Calculated properties

With HSE12s, we obtain for a Nb-on-Ti substitution in Al₂TiV (P4/mmm, #123) (on 1 of 9 sublattice sites) a density of states within about 0.4 eV of the Fermi level of 0.445 states/eV per atom.
With SG4, we obtain for Mg₅Ta₂Zr₂ (Immm, #71) a formation energy of 0.1 eV per atom.
With MACE-MPA-0 (machine-learned potential), we obtain for Fe₃MnNi₃Pt (Imm2, #44) a formation energy of -0.1 eV per atom.
Calculations on Mo₂Ta₂W₃ (R3̄m, #166) with PET-OMat-S (machine-learned potential) (remark: without LO-TO splitting) yield a highest zone-center phonon frequency of 238 cm⁻¹.